Simulation summary

Crystal; System; Method; Remark; QCC C_Q for In-115 [MHz]
amorphous InGaZnO4 generated with a cooling rate of 3 K/ps; "In atom (bonded to 5 O; to 6 O without the defect; 2.40 Å from the defect) at an O vacancy (charge +2; the missing O was bonded to 2 In, 1 Ga and 1 Zn; nearest metals In at 2.3 Å, Zn at 2.4 Å, In at 2.4 Å, Ga at 2.7 Å and Zn at 3.2 Å)"; HSE06 on r²SCAN geometries; "such values missed their lab check, which had only other elements; a learned potential made the glass"; -150